Calculated properties

crystal	space group	case	theory	remark	isotropic component of the aluminum-27 hyperfine interaction [MHz]	b(²⁷Al) = (A∥ − A_iso)/2 [MHz]
AlN	-	defect pair of zirconium at the aluminum position and sulfur at the nitrogen position, charge 0, spin 1, about C3v symmetry, nucleus: Al with 4 N at 1.83 to 1.91 Å, 3.2 Å from the atom with the most spin, mean of 6 alike	hybrid DFT (HSE06)	the isotropic part lacks core polarization	3.32	-0.54
α-Al2O3	R-3c	Cl on O's site next to Zr on Al's site, charge +1, spin 1/2, about C1 symmetry, nucleus: Al with 6 O at 1.84 to 2.00 Å, 3.46 Å from the atom with the most spin	hybrid DFT (HSE06)	the isotropic part lacks core polarization	21.8	1.38
ordered Hf0.5Zr0.5O2	No. 7	defect pair of aluminum at the zirconium position and aluminum at the zirconium position, polar orthorhombic phase, Hf and Zr in alternate (001) planes, charge -1, spin 1/2, about C1 symmetry, nucleus: Al with 5 O at 1.86 to 2.20 Å, part of the defect, 2.74 Å from the atom with the most spin	DD-PBE0 on HSE06 geometries	this charge is never the stable one; the isotropic part lacks core polarization	-4.54	0.58
GaN	-	defect pair of calcium at the gallium position and aluminum at the gallium position, charge 0, spin 1/2, about C1 symmetry, nucleus: Al with 4 N at 1.84 to 1.91 Å, part of the defect, 5.34 Å from the atom with the most spin	r2SCAN on HSE06 geometries	the isotropic part lacks core polarization	-0.98	0.13